Crystal, Space group, Functional, Result
C3 N6 Sc2, R-3c, r2SCAN meta-GGA, ρ_calc 2.35 g/cm³; formation energy with respect to competing phases -67 meV per atom; cohesive energy (E_coh) 6.28 eV atom⁻¹
C2 Sb1 Zr3, P6_3/mmc, r2SCAN meta-GGA, ρ_calc 7.11 g/cm³; formation energy with respect to competing phases -13 meV per atom; cohesive energy (E_coh) 6.76 eV atom⁻¹; DOS at EF 0.36 per eV per atom